r2SCAN+rVV10 gives orthorhombic Cl4 Lu1 Na1 (Pbcn, orthorhombic) a distance to the next valence band of 0.00 eV.